Simulation summary

a free-standing (010) film of 6 cation layers cut from monoclinic (P21/c) ZrO2, with 2 H2O taken up on each face per 27 Å² cell by r2SCAN+rVV10 (remark: not checked against measurements; sensitive to the arrangement of H) -> average bond length d_avg of O coordinated to 3 metal atoms at the surface with lower E_vac 2.11 Å, average Bader charge of O bonded to 3 cations at the surface with the lower vacuum level -1.31 e, mean bond distance of OH attached to 1 cation on the side with the lower vacuum level 2.10 Å, mean QTAIM charge of OH bonded to 1 cation at the surface with the lower vacuum energy level -0.70 e, average cation–OH bond length for OH coordinated to 2 cations on the lower-vacuum-level face 2.15 Å, average partial charge (Bader) on OH attached to 2 cations on the face where the vacuum level is lower -0.68 e